[r2SCAN-D4//ωB97X-D3(BJ)] the gas-phase dissociative ionization e⁻ + FeF(CO) → FeF + CO⁺ + 2 e⁻ (remark: not checked against measurements; a ground state's spin is unsure): thermochemical threshold energy at 0 K = 15.69 eV
[r2SCAN on HSE06 geometries] InGaZnO4 in P2/m, selenium-on-oxygen substitution (SeO), Ga and Zn ordered in rows, charge +1, spin 1/2, on the O site with 2 Ga and 2 Zn at a mean 2.03 Å, about Cs symmetry, nucleus: Ga with 3 O at 1.81 to 1.88 Å and 1 Se at 2.33 Å, 2.33 Å from the atom with the most spin, mean of 2 alike (remark: this charge is never the stable one; the sign means little, as η is near 1): quadrupole coupling eQVzz/h of ⁶⁹Ga = 27.8 MHz
[HISS] α-quartz SiO2 in P3221, copper interstitial (Cu(i)), μ_tot(q = +2) = 1 μB, μ_tot(q = +1) = 0 μB, q = +1 in a metastable atomic configuration (remark: one vibration describes it poorly; such barriers missed their lab check, and real ones can be far lower): classical capture barrier from the configuration-coordinate curves (hole capture at charge +1) = 0.25 eV, Marcus capture barrier (hole capture at charge +1) = 0.07 eV
[LDA on r2SCAN+rVV10 geometries] slab model of the orthorhombic Pbcn HfO2 (101) surface (free-standing, 7 cation layers), Miller indices referred to a 4.9 × 5.7 × 5.2 Å cell, clean surface (remark: not checked against measurements): surface energy (mean of both faces) = 1.81 J/m², energy relative to the bulk monoclinic (P21/c) phase = 844.3 meV per cation, energy of the crystal that it was cut from relative to the bulk monoclinic (P21/c) phase = 184.9 meV per cation, magnitude of the difference between its faces' vacuum levels = 0.28 eV
[HSE06-D3(BJ)//r2SCAN+rVV10] Si0.5Ge0.5(100)(2×1) with one F per dimer atom, etch step (*Ge)SiF3 + F(g) → *Ge• + SiF4(g) (F• breaking the last Si-Ge back bond, from the Si side; once the site has reacted with 2 F2), Si site with initial d(Si–F) = 1.56, 1.59, 1.59 Å and d(Si–Ge) = 2.36 Å, 1.22 nm² supercell (remark: this method missed its lab check on barriers; its electronic state is in doubt; no saddle was found; one random arrangement of the alloy; semilocal DFT tends to lower or remove radicals' barriers): overall barrier (largest rise from any state to a later one, desorption included) = 0.48 eV
[r2SCAN-D4//ωB97X-D3(BJ)] gas-phase SO2(OH) fragmenting into SO(OH) and atomic oxygen (remark: not checked against measurements): bond dissociation energy at 0 K = 4.02 eV
[r2SCAN + Landauer transport] F impurity in a Σ3(110) twist boundary of BCC Mo, interstitial occupancy, solute areal density of 1.19×10¹⁴ cm⁻² (remark: this method missed its lab check on pure metals' clean boundaries; may not be converged): specific resistance added to the clean boundary's = 0.132 fΩ m², specific resistance = 0.892 fΩ m², mean electron reflection probability = 50.8 %, Landauer conductance per area = 0.5693 ×10¹⁵ S/m²
[optB88-vdW//rev-vdW-DF2] AlHI2* → AlI2* + H* on Al/Co-terminated CoAl(110) (remark: this method puts whole depositions too far uphill; an adsorbate has partly split; a bond is so stretched that an adsorbate may be little more than its pieces): reaction energy (each species adsorbed separately) = -0.44 eV
[rev-vdW-DF2] the reaction SiClN(C(CH3)(NCH3))(CH3)* → SiN(C(CH3)(NCH3))(CH3)* + Cl* on Ru/Si-terminated CsCl-type RuSi(110) (remark: not checked against measurements): reaction energy (each species adsorbed separately) = 0.88 eV
[r2SCAN+rVV10] Al-doped m-HfO2 (P21/c), 12.5 cat% Al, with 3.12% compensating O vacancies, lattice-matched to the polar phase's (111) plane under +2% biaxial strain, own minimum-energy orientation, cation disorder from a single Hf28Al4O62 SQS (remark: the monoclinic phase is strongly distorted): effective coordination number of Al = 4.7, mean bond length of Al = 1.853 Å, effective coordination number of Hf = 5.9, mean bond length of Hf = 2.101 Å, effective coordination number of O = 2.9, mean bond length of O = 2.062 Å
[DD-PBE0 on HSE06 geometries] tetragonal SrTiO3 in I4/mcm, oxygen–strontium divacancy (VO–VSr), charge +1, spin 1/2, on the O site with 4 Sr and 2 Ti at a mean 2.49 Å, about C1 symmetry, nucleus: Ti with 5 O at 1.76 to 1.93 Å, 1.93 Å from the atom with the most spin (remark: this charge is never the stable one; some of the distortion may be the host's own): isotropic ⁴⁷Ti hyperfine coupling a = 5.24 MHz, axial ⁴⁷Ti hyperfine coupling b (A∥ = a + 2b) = -0.08 MHz, quadrupole coupling eQVzz/h of ⁴⁷Ti = 54.1 MHz, net spin on the atom (in its Voronoi cell) = -0.039 electrons
[rev-vdW-DF2 on r2SCAN+rVV10 geometries] OSG (SiCOH) with two methyl groups per three Si atoms (modeled as Si27C18O45H54), reaction Si-CH3 + H2O → Si-OH + CH4 of one molecule with one Si-CH3 bond, lowest identified by screening such bonds (remark: barely checked against measurements; the glass is a bond-switching model; probably about 0.2 eV too low, to judge by coupled cluster on molecules): transition-state energy (relative to the free gas and the empty glass) = 1.59 eV
[harmonic transition-state theory on RPBE//rev-vdW-DF2] reaction Ru(CH2CHCHCH2)(PhEt)* → Ru(CH2CHCHCH)(PhEt)* + H* on Ru(10-15), PhEt: ethylbenzene: log10 of the forward rate constant in s⁻¹ (200 °C) = 4.3, log10 of the forward rate constant in s⁻¹ (300 °C) = 5.7, log10 of the forward rate constant in s⁻¹ (400 °C) = 6.7, log10 of the backward rate constant in s⁻¹ (300 °C, per site at unit coverages) = -4.4, log10 of the reaction probability per collision from the gas (300 °C) = 0.0
[r2SCAN+rVV10] Hf(OEt)4 adsorbed on bare β-Mo2N(001), non-dissociative adsorption, θ = 0.69 nm⁻² (remark: the surface is metastable, as it has a lower form): net Bader charge on the adsorbate = -0.70 e, work function change on adsorption = -1.07 eV
[RPBE//r2SCAN+rVV10] initially bare CoSi2(111), ending in a Si-Co-Si trilayer, after adsorbing 3.6 F per nm², removal of one surface atom as CoF3(g), A = 1.10 nm² per surface cell (remark: not checked against measurements; an upper bound): removal energy (at the easiest site found, with any ligands taken from the surface) = 6.00 eV
[HSE06 on r2SCAN geometries] amorphous In-Ga-Zn-O (In:Ga:Zn = 3:1:2), O atom (bonded to 1 Ga and 3 Zn; to 1 Ga and 2 Zn without the defect; 3.97 Å from the defect) at an O vacancy (charge 0; the missing O was bonded to 1 In and 3 Zn; nearest metals In at 1.7 Å, Zn at 2.0 Å, Zn at 2.3 Å, Zn at 2.5 Å and Zn at 3.4 Å) (remark: such values missed their lab check; a learned potential made the glass; it may ionize in a larger cell): quadrupole coupling C_Q of ¹⁷O = 5.23 MHz
[HSE06 on r2SCAN+rVV10 geometries] NaCl-type GaN with 12.5% Zn and 12.5% Hf substitution on the cation sublattice, stress-free, Ga36Zn6Hf6N48 SQS supercell, one configuration (remark: the same calculation in r2SCAN+rVV10 missed its lab check): energy relative to the wurtzite phase = 647.1 meV per formula unit
[harmonic transition-state theory on RPBE//rev-vdW-DF2] the reaction Si3H8* → SiH3SiHSiH3* + H* on Si/Ti-terminated C54-TiSi2(131) (axes a < b < c) (remark: it probably has a faster way to split): log10 of the forward rate constant in s⁻¹ (200 °C) = 12.1, log10 of the forward rate constant in s⁻¹ (300 °C) = 12.3, log10 of the forward rate constant in s⁻¹ (400 °C) = 12.5, log10 of the backward rate constant in s⁻¹ (300 °C, per site at unit coverages) = 6.8, log10 of the reaction probability per collision from the gas (300 °C) = -1.4
[r2SCAN + SOC + Boltzmann transport with a constant mean free path] paolovite (Pd2Sn), r2SCAN-optimized geometry with lattice parameters b < a < c (remark: the same calculation in r2SCAN missed its lab check; a component's sign depends on the scattering that is assumed): ordinary weak-field Hall coefficient at 295 K (negative if electron-like) (field along a) = -0.803 ×10⁻¹⁰ m³/C, ordinary weak-field Hall coefficient at 295 K (negative if electron-like) (field along b) = -2.16 ×10⁻¹⁰ m³/C, ordinary weak-field Hall coefficient at 295 K (negative if electron-like) (field along c) = -0.093 ×10⁻¹⁰ m³/C, ordinary weak-field Hall coefficient at 295 K (negative if electron-like) (averaged over directions) = -1.02 ×10⁻¹⁰ m³/C
[HSE06] AlN, carbon-on-nitrogen substitution (CN), total spin moment of 0 μB in the +3 charge state and 1 μB in the +2 charge state (remark: one charge is never the lowest (negative U); the spin is unsure; such values missed their lab check): emission width at 0 K (electron capture at charge +3) = 0.63 eV
[LAK ΔSCF on r2SCAN geometries] HfO2 (amorphous) between the (111) faces of two platinum electrodes, Hf atom (bonded to 7 O at 2.06 to 2.27 Å; 5.5 Å into the amorphous HfO2 from the electrode's outer plane) in a stack (remark: atoms' shifts narrowly missed their lab check; one small model of the interface; the stack has a lower, rebuilt form; the oxide's binding energies are probably too high): difference of the Hf 4f binding energy from that of gaseous HfF4 (the solid's counted from the Fermi level, and the gas's from the vacuum level) = -9.34 eV
[r2SCAN+rVV10] polar orthorhombic (space group No. 29) HfO2 co-substituted with La (12.5% of cation sites) and Ce (6.25% of cation sites) plus compensating O-site vacancies (3.12% of O sites), zero stress, single Hf26La4Ce2O62 SQS, homogeneous polarization switching via the tetragonal phase (remark: not checked against measurements; the polar phase is strongly distorted; the tetragonal structure is distorted; the reversed state isn't stable): barrier to reach the tetragonal phase = 20.3 meV per formula unit
[PBEsol (partly with r2SCAN force constants) + T-matrix and Boltzmann transport] Si, chlorine interstitial (Cl(i)), net charge +1 per defect, number density 1 x 10^20/cm^3, scattering by free charge carriers excluded (remark: the same calculation in r2SCAN missed its lab check on dopants that give free carriers; from a small supercell, whose images affect the defect strongly; rough, as an atom is too loosely held to be harmonic): lattice thermal conductivity at 300 K (with only the defect's force-constant change, as if it had no mass) = 92.3 W/(m K)
[optB88-vdW//rev-vdW-DF2] cyclic CH(O)CHCHCHCHCH adsorbed on the Rh(111) surface (remark: the same calculation in rev-vdW-DF2 missed its lab check): formation energy (against H2O(g), CH4(g) and H2(g)) = 5.21 eV